First-principles data

Compound & Space group & Theory & Shear modulus [GPa] & Young's modulus [GPa] \\
\hline
Hf3YN2 & P6_3/mmc, hexagonal & LDA & 98 & 245 \\